Cu<sub>3</sub>KLi<sub>2</sub>P<sub>2</sub> in No. 166 by r2SCAN meta-GGA → calculated band gap 0.33 eV